First-principles data

Au5Zn2Al2(010) surface (space group C2/m), thickness t = 6.5 Å | r²SCAN | surface energy γ: 0.85 J/m^2